Calculated properties

vdW-DF3-opt1 gives the monoclinic SrCaO4 (010) surface (C2/m, #12) (thickness t = 9.5 Å) an IP of 3.81 eV.